According to DFT-r2SCAN, the 197Au Mössbauer effect in tetragonal V2CuAu [P4mm] has a quadrupole splitting (Au) of -1.50 mm/s, a field gradient Vzz (Au) of -14.1 ×10²¹ V/m² and a field gradient's asymmetry (Au) of 0.00.

At the r2SCAN+rVV10 level, the 197Au Mössbauer spectrum of Au2BiSb2 [R-3m] shows a quadrupole splitting (Au) of 2.29 mm/s, a field gradient Vzz (Au) of 21.6 ×10²¹ V/m² and a field gradient's asymmetry (Au) of 0.00.

At the r2SCAN+rVV10 level, the 197Au Mössbauer effect in monoclinic TlAuZrTe3 [P2_1/m] shows a quadrupole splitting (Au) of 0.45 mm/s, a field gradient Vzz (Au) of 3.98 ×10²¹ V/m² and a field gradient's asymmetry (Au) of 0.59.

According to DFT-r2SCAN, the 197Au Mössbauer effect in tetragonal La2RuAu [P4/mmm] has a quadrupole splitting (Au) of -0.01 mm/s.

According to DFT-r2SCAN, the 193Ir Mössbauer effect in monoclinic CaIrGe [P2_1/c] has a quadrupole splitting (Ir) of 3.10 mm/s, a field gradient Vzz (Ir) of 18.0 ×10²¹ V/m² and a field gradient's asymmetry (Ir) of 0.87.

According to DFT-r2SCAN, the 197Au Mössbauer effect in orthorhombic Fe2PtAu [Pmmm] has a quadrupole splitting (Au) of -0.91 mm/s, a field gradient Vzz (Au) of -8.26 ×10²¹ V/m² and a field gradient's asymmetry (Au) of 0.51.

According to DFT-r2SCAN, the 193Ir Mössbauer effect in tetragonal SrIrPdGe2 [I-4m2] has a quadrupole splitting (Ir) of -1.63 mm/s, a field gradient Vzz (Ir) of -10.5 ×10²¹ V/m² and a field gradient's asymmetry (Ir) of 0.00.

According to DFT-r2SCAN, the 197Au Mössbauer effect in tetragonal La5Au2Bi [I4/mcm] has a quadrupole splitting (Au) of 0.79 mm/s, a field gradient Vzz (Au) of 6.51 ×10²¹ V/m² and a field gradient's asymmetry (Au) of 0.98.

According to DFT-r2SCAN, the 197Au Mössbauer effect in orthorhombic La2AuGe3 [Fmmm] has a quadrupole splitting (Au) of 0.94 mm/s, a field gradient Vzz (Au) of 8.82 ×10²¹ V/m² and a field gradient's asymmetry (Au) of 0.06.

According to DFT-r2SCAN, the 193Ir Mössbauer spectrum of Fe2Ni5Ir [Pbam] has a quadrupole splitting (Ir) of 0.73 mm/s, a field gradient Vzz (Ir) of 4.22 ×10²¹ V/m² and a field gradient's asymmetry (Ir) of 0.87.

According to DFT-r2SCAN, the 193Ir Mössbauer effect in monoclinic Sc4IrCl4 [C2/c] has a quadrupole splitting (Ir) of 3.58 mm/s, a field gradient Vzz (Ir) of 23.2 ×10²¹ V/m² and a field gradient's asymmetry (Ir) of 0.03.

According to DFT-r2SCAN, the 193Ir Mössbauer effect in tetragonal LaZrTiIr2 [I-4m2] has a quadrupole splitting (Ir) of -3.49 mm/s, a field gradient Vzz (Ir) of -22.4 ×10²¹ V/m² and a field gradient's asymmetry (Ir) of 0.24.

According to DFT-r2SCAN, the 193Ir Mössbauer effect in orthorhombic Ba6IrAu2 [Pnnm] has a quadrupole splitting (Ir) of 0.33 mm/s, a field gradient Vzz (Ir) of 2.05 ×10²¹ V/m² and a field gradient's asymmetry (Ir) of 0.50.

At the DFT-r2SCAN level, the 193Ir Mössbauer spectrum of YIrAl4Ge2 [R-3m] shows a quadrupole splitting (Ir) of -3.94 mm/s, a field gradient Vzz (Ir) of -25.6 ×10²¹ V/m² and a field gradient's asymmetry (Ir) of 0.00.

According to DFT-r2SCAN, the 193Ir Mössbauer effect in orthorhombic Zr4IrC2 [Cmcm] has a quadrupole splitting (Ir) of -5.86 mm/s, a field gradient Vzz (Ir) of -35.4 ×10²¹ V/m² and a field gradient's asymmetry (Ir) of 0.68.

According to DFT-r2SCAN, the 193Ir Mössbauer effect in tetragonal LaRuIrGe2 [I-4m2] has a quadrupole splitting (Ir) of 1.04 mm/s, a field gradient Vzz (Ir) of 6.78 ×10²¹ V/m² and a field gradient's asymmetry (Ir) of 0.00.

At the DFT-r2SCAN level, the 193Ir Mössbauer effect in tetragonal AcRuIrGe2 [I-4m2] shows a quadrupole splitting (Ir) of 1.00 mm/s, a field gradient Vzz (Ir) of 6.52 ×10²¹ V/m² and a field gradient's asymmetry (Ir) of 0.00.

At the DFT-r2SCAN level, the 197Au Mössbauer spectrum of Ba4AgAu [P4/mmm] shows a quadrupole splitting (Au) of 0.86 mm/s, a field gradient Vzz (Au) of 8.15 ×10²¹ V/m² and a field gradient's asymmetry (Au) of 0.00.

According to DFT-r2SCAN, the 197Au Mössbauer effect in orthorhombic Pd2AuGa [Fmmm] has a quadrupole splitting (Au) of -1.63 mm/s, a field gradient Vzz (Au) of -15.4 ×10²¹ V/m² and a field gradient's asymmetry (Au) of 0.04.

At the DFT-r2SCAN level, the 193Ir Mössbauer effect in tetragonal Nb2Ir2In [P4/mbm] shows a quadrupole splitting (Ir) of -1.74 mm/s, a field gradient Vzz (Ir) of -10.3 ×10²¹ V/m² and a field gradient's asymmetry (Ir) of 0.76.

According to DFT-r2SCAN, the 197Au Mössbauer spectrum of Hf4RhAu [P4/mmm] has a quadrupole splitting (Au) of -2.26 mm/s, a field gradient Vzz (Au) of -21.3 ×10²¹ V/m² and a field gradient's asymmetry (Au) of 0.00.

According to DFT-r2SCAN, the 197Au Mössbauer effect in tetragonal Ta2NbAu2 [I4/mmm] has a quadrupole splitting (Au) of -1.28 mm/s, a field gradient Vzz (Au) of -12.1 ×10²¹ V/m² and a field gradient's asymmetry (Au) of 0.00.

At the DFT-r2SCAN level, the 197Au Mössbauer effect in rhombohedral BaAu2Zn [R-3m] shows a quadrupole splitting (Au) of 2.45 mm/s, a field gradient Vzz (Au) of 23.1 ×10²¹ V/m² and a field gradient's asymmetry (Au) of 0.00.

According to r2SCAN+rVV10, the 197Au Mössbauer effect in triclinic AuTiF6 [P-1] has a quadrupole splitting (Au) of -2.84 mm/s, a field gradient Vzz (Au) of -26.7 ×10²¹ V/m² and a field gradient's asymmetry (Au) of 0.10.

At the DFT-r2SCAN level, the 193Ir Mössbauer effect in trigonal LaMgIrO6 [P312] shows a quadrupole splitting (Ir) of 0.57 mm/s, a field gradient Vzz (Ir) of 3.67 ×10²¹ V/m² and a field gradient's asymmetry (Ir) of 0.00.

At the DFT-r2SCAN level, the 193Ir Mössbauer effect in rhombohedral Ir2Ge3 [R-3c] shows a quadrupole splitting (Ir) of -3.72 mm/s, a field gradient Vzz (Ir) of -24.1 ×10²¹ V/m² and a field gradient's asymmetry (Ir) of 0.00.

According to DFT-r2SCAN, the 197Au Mössbauer effect in rhombohedral YPtAuZn [R3m] has a quadrupole splitting (Au) of 1.83 mm/s, a field gradient Vzz (Au) of 17.2 ×10²¹ V/m² and a field gradient's asymmetry (Au) of 0.00.

According to DFT-r2SCAN, the 197Au Mössbauer effect in hexagonal Y3AgAu2In3 [P-62m] has a quadrupole splitting (Au) of 1.67 mm/s, a field gradient Vzz (Au) of 15.8 ×10²¹ V/m² and a field gradient's asymmetry (Au) of 0.00.

According to r2SCAN+rVV10, the 197Au Mössbauer spectrum of Rb4AuI2Br [P2/m] has a quadrupole splitting (Au) of -0.18 mm/s, a field gradient Vzz (Au) of -1.69 ×10²¹ V/m² and a field gradient's asymmetry (Au) of 0.22.

At the DFT-r2SCAN level, the 193Ir Mössbauer effect in tetragonal Ni6IrZn [P4/mmm] shows a quadrupole splitting (Ir) of -0.14 mm/s, a field gradient Vzz (Ir) of -0.93 ×10²¹ V/m² and a field gradient's asymmetry (Ir) of 0.00.

According to DFT-r2SCAN, the 193Ir Mössbauer spectrum of CaRhIr2Ga4 [R-3m] has a quadrupole splitting (Ir) of 0.19 mm/s, a field gradient Vzz (Ir) of 1.26 ×10²¹ V/m² and a field gradient's asymmetry (Ir) of 0.00.

According to DFT-r2SCAN, the 197Au Mössbauer effect in orthorhombic RuAuAl2 [Cmmm] has a quadrupole splitting (Au) of -2.62 mm/s, a field gradient Vzz (Au) of -21.9 ×10²¹ V/m² and a field gradient's asymmetry (Au) of 0.90.